Within DFT (r2SCAN), Ga2AlBP3Sb (space group P3m1) (+0.75% biaxial strain in the (0001) plane) is found to have an average DOS within approximately ±0.2 eV of the Fermi level of 0.121 states/eV per atom, a strain-induced change in total energy of 1.001 meV per atom and a mean in-plane stress (negative in compression) of 1.177 GPa. Mg3Pd2Zn (space group Cmmm, #65) (on the lattice of Mg3Au2Zn) was studied in DFT (PBEsol), where its average DOS within approximately ±0.2 eV of the Fermi level equals 0.323 states/eV per atom.